DFT results

hydroxylated m-HfO₂(1̄11) with 2.3 terminal OH, 2.3 bridging OH and 2.3 H₂O per nm², C atom (in C2H6Ga; bonded to 3 H and Ga; one of 2 alike) of the adsorbed product of the step O-H* + GaMe3 → O-GaMe2* + CH4, surface coverage 0.76 nm⁻² | r2SCAN ΔSCF on r2SCAN+rVV10 geometries (remark: not checked against measurements; the product may have lower forms) | ΔE_B(C 1s) relative to gas-phase TMGa (C bound to 3 H and Ga) -0.94 eV | initial-state contribution to the C 1s core-level shift relative to C bonded to 3 H and Ga in gaseous GaMe3 -0.07 eV | final-state relaxation contribution to the C 1s BE shift with respect to the C atom bonded to 3 H and Ga in the gas-phase TMG molecule -0.87 eV
β-Si3N4(0001) with 6.0 NH2 and 6.0 NH per nm², band of the Si-N stretch of NH2 bonded to Si (mixed with the motion of the slab's own bonds; the lower in wavenumber of 2 such; one mode per cell) at the reacting site after the step Ru(chd)(CO)3 → Ru(chd)(CO)2* + CO (chd = 1,3-cyclohexadiene), 1.5 nm² cell | r2SCAN+rVV10 (remark: not checked against measurements; the product may have lower forms) | IR intensity per cell with the field normal to the surface 18 km/mol
bixbyite In₂O₃ (Ia3̄), Al-Al pair (Al(In)–Al(In)), charge +1, spin 1/2, on the In site with 6 O at a mean 2.18 Å and the In site with 6 O at a mean 2.19 Å, about C1 symmetry, nucleus: In with 6 O at 2.11 to 2.34 Å, 2.34 Å from the atom with the most spin | PBEsol on HSE06 geometries | e²Qq/h of ¹¹⁵In 189 MHz | spin density integrated over the atom's Voronoi cell -0.003 electrons
a 6-atom Bi cluster on hydroxylated α-Al2O3(0001), with 15.3 bridging OH per nm², unreacted with the surface | GGA-PBEsol (remark: the same calculation in r2SCAN+rVV10 missed its lab check; the flat form isn't level) | energy change on going from the flat-lying to the heaped or upright form -1.69 eV
aqueous cleavage of the Si-Si bond of SiF-Si at a corner of a ten-atom cage cut from silicon and capped with H, as on a (111) face (a cluster model of silicon) by F⁻ with NH4⁺, reactants plus 3 explicit H2O, preformed etchant complex conc. 1 M, associative mechanism | LC-ωPBE-D3(BJ)/SMD//B3LYP-D4 (remark: this method missed its lab check; B3LYP-D4 and ωB97M-V disagree, so the saddle may be misplaced) | free energy of activation ΔG_act (25 °C, max. rise from reactants or any prior minimum) 106.3 kJ mol⁻¹ | log10 of the pseudo-first-order Eyring rate constant per bond in s⁻¹ at 25 °C and 1 mol/L preassociated etchant -5.8
Q³ α-cristobalite SiO₂(101) surface (4.9 SiOH nm⁻²), band of the symmetric C-H stretch of CH2 bonded to C and O (the lower in wavenumber of 2 such; one mode per cell) at the reacting site after the step O-HfCl3* + glycol → O-HfCl2(OCH2CH2OH)* + HCl (earlier: HfCl4 binds at O-H and loses Cl as HCl), simulation cell of 1.6 nm² | rev-vdW-DF2 (remark: such values missed their lab check in r2SCAN+rVV10; the product may have lower forms) | vibrational frequency in the harmonic approximation 2915 cm⁻¹
amorphous In-Zn-O with In:Zn = 1:3, O atom (bonded to 1 In and 3 Zn; 2.73 Å from the defect) at an O vacancy holding one H (charge -1; as H on metal; the missing O was bonded to 1 In and 3 Zn; nearest metals Zn at 1.9 Å, Zn at 2.0 Å, Zn at 2.1 Å, In at 2.2 Å and Zn at 3.1 Å) | r²SCAN (remark: such values missed their lab check; a learned potential made the glass; it may ionize in a larger cell; metals trap two of the electrons, and in HSE06 such forms are almost never as stable as charge +1) | C_Q (e²qQ/h) of ¹⁷O -2.16 MHz | asymmetry parameter η of the electric field gradient tensor 0.79
bare silicon (001) surface with a 2×1 reconstruction, band of the Sn-B stretch of BH2 bonded to Si and Sn (one mode per cell) at the reacting site after the step BH3(g) → BH2* + H* (at the two atoms of one dimer (bare Si and bare Sn)), simulation cell of 2.4 nm² | GGA-PBEsol (remark: not checked against measurements; the product may have lower forms) | IR intensity per cell with the field normal to the surface 0.5 km/mol
reaction N2H4* → 2 NH2* on Ru(0001) precovered with 1.9 (MeCp) per nm², A = 1.59 nm² | rev-vdW-DF2 (remark: this method missed its lab check on clean surfaces' barriers) | E_a from the adsorbed reactant 0.30 eV | reverse reaction barrier with respect to separately adsorbed products 2.19 eV
the aqueous half-reaction [WO2F(OH)2(H2O)]⁻ + e⁻ ⇌ [WOF(OH)4]²⁻ | ωB97M-V/SMD//B3LYP-D4 with 12 explicit outer waters (remark: the method's mean absolute error on like measurements is 0.19 V) | standard reduction potential vs. SHE -0.97 V
bare Cu(111), Al atom (bonded to 9 Cu of the surface) of the adsorbed product of the step AlMe* → Al* + Me* (earlier: AlMe3 monomer dissociates at its bond to Me, then the fragment gives Me to the face), coverage 1.14 per nm² | r2SCAN+rVV10 (remark: the product may have lower forms) | shortest Al–Cu bond length to the surface 2.48 Å | largest Al(adsorbate)–Cu(surface) bond distance 2.67 Å | height relative to the topmost heavy atom of the surface before adsorption 0.2 Å
GaN, As-vacancy pair (As(N)–V(N)), M_tot = 1 μ_B at q = 0, M_tot = 0 μ_B at q = -1 | HSE (remark: such values missed their lab check) | emission FWHM at 0 K for hole capture in charge state -1 0.39 eV
amorphous 4:1:1 indium-gallium-zinc oxide, Ga atom (bonded to 4 O at 1.80 to 1.87 Å), defect-free, melt-quenched sample 6 | LAK on r2SCAN geometries (remark: such values missed their lab check; a learned potential made the glass) | ⁷¹Ga quadrupole coupling C_Q (eQV_zz/h) -16.3 MHz
V_Si decorated with H near the a-SiO₂/a-InGaZnO₄ interface, 1.8 Å from interface 1 on the amorphous SiO₂ side | HISS (remark: one site in one model; the passivant doesn't stay bonded at the defect; the defect moves or rebonds away from this site; includes a wider rearrangement of the stack; an unsure charge correction; the same calculation in HSE06 missed its lab check) | -1/-3 trap level above the valence band edge of amorphous InGaZnO₄ 2.58 eV
one argon atom introduced into the amorphous TaN structure, in one cell, at the highest saddle of the easiest endless path, with nearby atoms Ta 2.41, Ta 2.43, N 2.45, Ta 2.47, N 2.48, N 2.56, Ta 2.57, N 2.60 Å away | r²SCAN (remark: a learned potential made the glass; no mode is imaginary here, as the unstable one also moves the host) | frequency of the lowest of three localized Ar vibrations with the host held fixed 46 cm⁻¹ | Ar vibrational frequency (host atoms fixed, middle of three modes) 329 cm⁻¹ | argon vibrational wavenumber in the fixed host (highest of three modes) 387 cm⁻¹
aqueous cleavage of the Si-C bond of SiH-CH2 at a corner of the cage Si4(CH2)6, whose other corners bear H (a cluster model of SiC) by HF, microsolvated with 3 more H2O, 1 mol/L etchant, alternative to the lowest pathway located, D mechanism | ωB97M-V/SMD//B3LYP-D4 (remark: this method missed its lab check) | free energy of activation ΔG_act (25 °C, max. rise from reactants or any prior minimum) 183.7 kJ mol⁻¹
FSG (SiOF) with 7 at.% F (modeled as Si₃₆F₈O₆₈), reaction Si-O + HBr → Si-Br + H-O of one molecule with one Si-O bond, at one 1.59 Å bond picked as typical, with the attacked Si bonded to 1 F and 3 O, and the leaving O to 2 Si at an angle of 153° to the bond | r2SCAN+rVV10 (remark: the glass is a bond-switching model; the attacked bond doesn't fully break) | ΔE_ZPE at the TS (vs. free gas + empty glass) 0.12 eV | zero-point contribution to the energy of reaction (referenced to the isolated molecule and pristine glass) 0.15 eV
S-doped InSb (F-43m, 9.0×10²⁰ cm⁻³, 6.25% of Sb sites substituted), periodic impurity array (q = 0), undoped r2SCAN+rVV10 latt. params., w/o SOC | HSE06 on r2SCAN geometries (remark: this method missed its lab check; the Fermi level is uncertain; the sampled k-points may miss some valleys) | Fermi level relative to the valence band maximum 1.271 eV | increase in the optical absorption threshold energy 1.054 eV
cubic Y₂O₃ (Ia3̄), N-vacancy pair (N(O)–V(Y)), charge -3, spin 1/2, on the Y site with 6 O at a mean 2.28 Å, about C1 symmetry, nucleus: O with 4 Y at 2.23 to 2.43 Å, 2.87 Å from the atom with the most spin | PBEsol on HSE06 geometries | ¹⁷O Fermi contact term -3.29 MHz | ¹⁷O anisotropic hfi parameter (A∥ − a)/2 -3.84 MHz | C_Q(¹⁷O) 0.57 MHz | spin density integrated over the atom's Voronoi cell 0.024 electrons
fluorinated wurtzite ZnO (101̄0) surface with an F coverage of 11.9 nm⁻², ligand transfer F* + SnCl2 → Cl* + SnFCl, which hands Cl to a top Zn atom (originally bonded to 4 F and 1 O), cell area 1.34 nm² | r2SCAN+rVV10 (remark: not checked against measurements; the surface is metastable, as it has a lower form) | most strongly bound state energy found, relative to the isolated reactants -2.14 eV | E(separated products) − E(most strongly bound state found) 1.81 eV
interstitial O in amorphous In-Ga oxide (In:Ga = 3:1), mean over sites | HISS (remark: a learned potential made the glass; not checked against measurements; it may sooner change its charge at some sites; a lower hop is often missed) | lowest single-hop barrier (charge -2, the spare oxide ion moves on) 1.02 eV
bulk CuI (F-43m), etch reaction CuI(s) + 2 PMe3(g) → CuI(PMe3)2(g) | RPBE//r2SCAN+rVV10 (remark: only r2SCAN+rVV10 has a lab check's verdict) | overall reaction energy per removed atom -1.05 eV
an O vacancy near the interface of orthorhombic HfO2(100) on amorphous SiO2, 0.3 Å into the orthorhombic HfO2 from interface 2, at a site bonded to 2 Hf + 1 Si | TASK (remark: one site in one model; a nearby site is lower; a lower state of another sort isn't counted; the same calculation in HSE06 missed its lab check) | spacing of the (q/q−1) and (q+1/q) charge transition levels, U_eff = ε(q/q−1) − ε(q+1/q), at q = 0 2.78 eV
oxygen interstitial close to the amorphous HfO₂/amorphous InGa₃Zn₂O₈ interface, 6.3 Å into the amorphous InGa3Zn2O8 from interface 1, bonded to 1 Ga + 1 O at charge +1, bonded to 1 Ga + 1 In + 2 Zn at charge -2 | HISS (remark: one site in one model; shallow levels aren't counted) | stable charge state at the a-InGa₃Zn₂O₈ VBM 1 e | q(E_F = E_CBM), a-InGa₃Zn₂O₈ -2 e